Calculations on Sr₄GeTeI₂ (P2/m) (-1.5% uniaxial strain along [100]) with PBEsol+D3(BJ) yield a theoretical band gap of 0.00 eV.